Crystal & Case & Theory & Remark & Mean ICOHP of the intact Rh–Rh back bonds before modification, for surface Rh bonded to 6 O of the added atoms [eV] & Final-state average ICOHP of the unbroken back bonds to Rh of surface Rh atoms having 6 added O neighbours [eV] \\
\hline
bare Rh(100) following oxygen adsorption, 27.9 × 10¹⁴ cm⁻² O added & surface area of 1.15 nm² per cell & r2SCAN+rVV10 & a rebuilt layer, which a real surface needn't reach; from a provisional projection; its electronic state is in doubt & -1.42 & -0.26 \\